DFT results

compound, symmetry, method, result
CaBi2O6, No. 162, r2SCAN meta-GGA, "constant-volume specific heat (Cv, 298 K) 0.321 J g⁻¹ K⁻¹"
NbVO4, No. 35, r2SCAN+U and HSE06, ε_inf 5.55; ionic part of the relative permittivity 31.6; refractive index 2.36; birefringence δ 0.373; sub-gap reflectivity R 0.163; electronic contribution to the polarizability 9.62 Å³ per formula unit
Ca3Si9B36C, No. 160, r2SCAN meta-GGA, average frequency weighted by the Ca partial VDOS 201 cm-1; average frequency weighted by the Si partial VDOS 383 cm-1; average frequency weighted by the B partial VDOS 698 cm-1; average frequency weighted by the C partial VDOS 773 cm-1
V2O3, No. 15, r2SCAN+U, rms atomic displacement of vanadium per Cartesian direction at 0 K 0.037 Å; rms atomic displacement of oxygen per Cartesian direction at 0 K 0.052 Å